{"compound": "CaRhSi₂", "space_group": "Cmcm, orthorhombic", "system": "(001) slab", "method": "DFT (r2SCAN)", "specific surface energy [J m-2]": 1.21}
{"compound": "ZnBeTe2", "space_group": "P-4m2", "method": "HSEsol", "volume per atom [Å³/atom]": 24.8}
{"compound": "zincospiroffite (Zn₂Te₃O₈)", "method": "AMSET without the carriers' screening of phonons (r²SCAN's bands fitted to HSE06's, with spin-orbit coupling)", "fraction of electron scattering due to polar phonons in the pure crystal at 900 K [%]": 97, "AMSET peak σS² along the most favourable axis divided by σS² along the least favourable axis at equal n-type doping and 900 K": 4.6, "AMSET-calculated best-axis power factor (PF) at 900 K, maximized over electron concentration [μW/(cm K²)]": 4.1, "electrical conductivity at an electron concentration of 10¹⁹ cm⁻³ and 900 K (AMSET) [S/cm]": 1, "μ_n from AMSET at 900 K and 10¹⁹ electrons/cm³ [cm²/Vs]": 1}
{"compound": "Sr₃Ni₇N₄", "space_group": "Immm, orthorhombic", "method": "DFT (r2SCAN)", "K_0 [GPa]": 108}
{"compound": "Au₃Ta₇O₁₉", "space_group": "P6₃/m, hexagonal", "system": "shells: Au 5d O 2p", "method": "PBEsol-1/2 on Au 5d and O 2p", "PBEsol-1/2 direct–fundamental gap difference with corrected Au-5d and O-2p states [eV]": 0.00}
{"compound": "ScInN₂", "space_group": "Pmc2₁, orthorhombic", "method": "Boltzmann equation in the hybrid HSE06", "wave-like tunneling fraction of κ_L at room temperature from the Boltzmann transport equation with HSE06 [%]": 0.00, "anisotropy factor κ_lat(max)/κ_lat(min) at room temperature from the BTE with the HSE06 hybrid functional": 1.51, "HSE06 Boltzmann-transport lattice thermal conductivity κ_l along the poorest-conducting direction at room temperature [W m-1 K-1]": 39.38, "phonon ⟨Γ/ω⟩ at room temperature (HSE06, BTE) [%]": 0.50, "directionally averaged HSE06 κ_L at room temperature [W m-1 K-1]": 47.8}
{"compound": "Zr₈O₃N₂", "space_group": "R3̄m, rhombohedral", "system": "spin-orbit: if heavy", "method": "phonons alone in r²SCAN, at 300 K", "electron-phonon resistivity ρ_e-ph at room temperature [micro-ohm cm]": 118.35, "electron λ_mfp (300 K, r2SCAN, any SOC correction applied) [nm]": 2.6}
{"compound": "NaGaSi₂O₆ clinopyroxene", "method": "DFT (r2SCAN)", "shear modulus μ [GPa]": 75, "E [GPa]": 188}
{"compound": "Zn₂PI", "space_group": "Pna2₁, orthorhombic", "method": "DFT (r2SCAN)", "crystal density [g/cm^3]": 4.63, "formation energy with respect to competing phases [meV atom⁻¹]": -12, "E_coh [eV/atom]": 2.35}
{"compound": "HgSnS₃", "space_group": "P2₁/m, monoclinic", "method": "HSE06 with spin-orbit coupling where it matters, at 300 K", "hole density-of-states effective mass (HSE06) [m_e]": 1.43}
{"compound": "GdB₂C₂", "space_group": "P4/mbm, tetragonal", "method": "DFT (r2SCAN)", "calculated VBM–CBM gap [eV]": 0.00}
{"compound": "Mg₃Si₄O₁₀(O₂)", "space_group": "Cc, monoclinic", "method": "DD-r²SCANH", "E_g^dir − E_g (DD-r2SCANH) [eV]": 0.00}
{"compound": "Pm₃Er", "space_group": "P6₃/mmc, hexagonal", "method": "DFT-PBEsol", "formation energy from the elements [eV/atom]": 0.02}
{"compound": "Y₁₀In₃Bi₃", "space_group": "P6̄2m, hexagonal", "system": "(101̄2) slab", "method": "r²SCAN+rVV10", "workfunction [eV]": 3.61}
{"compound": "popovite (Cu₅O₂(AsO₄)₂)", "system": "temperature: 300", "method": "r²SCAN+U", "remark": "without scattering by spins", "lattice thermal conductivity along the most conductive direction at room temperature (BTE, r2SCAN+U) [W m-1 K-1]": 3.67, "κ_l,avg (300 K, isotopically pure, BTE, r²SCAN+U) [W m-1 K-1]": 2.43, "BTE-calculated LTC along the a axis at room temperature using r2SCAN+U [W m-1 K-1]": 1.69, "lattice thermal conductivity along the b axis at room temperature (BTE, r2SCAN+U) [W m-1 K-1]": 2.68, "lattice thermal conductivity along the c axis at room temperature (BTE, r2SCAN+U) [W m-1 K-1]": 2.31}
{"compound": "Mg₂MnF₆", "space_group": "P4₂/mnm, tetragonal", "method": "r²SCAN+U", "volume per atom [Å³/atom]": 11.6}
{"compound": "KCdScTe₃", "space_group": "Cmcm, orthorhombic", "system": "(010) slab", "method": "r²SCAN+rVV10", "specific surface energy [J m-2]": 0.30}
{"compound": "Co5Ir2", "space_group": "C2/m", "system": "(20-1) surface", "method": "DFT (r2SCAN)", "specific surface energy [J m-2]": 2.42}
{"compound": "Zr4Pt2N", "space_group": "Fd-3m", "method": "DFT (r2SCAN)", "total magnetic moment per atom [μB per atom]": 0.00}
{"compound": "Cs₂HgTe", "space_group": "Fm3̄m, cubic", "method": "r²SCAN+rVV10", "total magnetic moment per atom [μB per atom]": 0.00}
{"compound": "Sn₅SbTe₄", "space_group": "R3̄m, rhombohedral", "method": "r²SCAN+rVV10, from the Fermi surface", "mean plasma energy ħω_p [eV]": 3.67}
{"compound": "Ac₃InS₆", "space_group": "Cmc2₁, orthorhombic", "method": "r²SCAN+rVV10", "volume per atom [Å³/atom]": 29.1}
{"compound": "Ni₅Ge₃", "space_group": "C2/c, monoclinic", "method": "r²SCAN, from the optical spectrum", "Drude plasma frequency [eV]": 3.51}
{"compound": "CoPt₃Bi₈", "space_group": "P2/m, monoclinic", "method": "r²SCAN+rVV10", "crystal density [g/cm^3]": 12.60, "formation energy with respect to competing phases [meV atom⁻¹]": 50, "E_coh [eV/atom]": 3.80, "density of states at the Fermi level [per eV per atom]": 0.32}
{"compound": "La₃Sb₂Te", "space_group": "Immm, orthorhombic", "method": "DFT-PBEsol", "shear modulus μ [GPa]": 32, "E [GPa]": 80}
{"compound": "Ba₂YInSe₅", "space_group": "Cmc2₁, orthorhombic", "system": "temperature: 300", "method": "hybrid DFT (HSE06)", "κ_L,c (300 K, BTE, HSE06) [W m-1 K-1]": 0.99}
{"compound": "TlAs₃O₈", "space_group": "P3̄, trigonal", "method": "HSEsol", "calculated VBM–CBM gap [eV]": 3.86}
{"compound": "CaLaC", "space_group": "R3m, rhombohedral", "method": "DFT (r2SCAN)", "calculated VBM–CBM gap [eV]": 0.00}
{"compound": "KCuZnTe₂", "space_group": "I4̄m2, tetragonal", "method": "r²SCAN+rVV10", "remark": "without LO-TO splitting", "highest Γ-point phonon frequency [cm-1]": 187}
{"compound": "Th₂PtAs₂", "space_group": "P6₃/mmc, hexagonal", "system": "(101̄3) slab", "method": "r²SCAN+rVV10", "specific surface energy [J m-2]": 1.44}
{"compound": "LaCu2Ga2", "space_group": "I4/mmm", "method": "DFT (r2SCAN)", "total magnetic moment per atom [μB per atom]": 0.00}
{"compound": "Zr₃CuC", "space_group": "Cmcm, orthorhombic", "method": "DFT (r2SCAN)", "r2SCAN electron-phonon resistivity at room temperature in the lowest-resistivity direction, including any SOC correction [micro-ohm cm]": 37.45}